First-principles data

Compound & Space group & Theory & Result \\
\hline
Cr₂Ni & Fmmm, No. 69 & mBEEF & mean density of states in a window of roughly ±0.2 eV centred on EF 0.795 states/eV per atom; Fermi-surface average of vF 3.699 10⁵ m/s \\
Mg7Ga & P-6m2 & PBEsol & mean density of states in a window of roughly ±0.2 eV centred on EF 0.415 states/eV per atom \\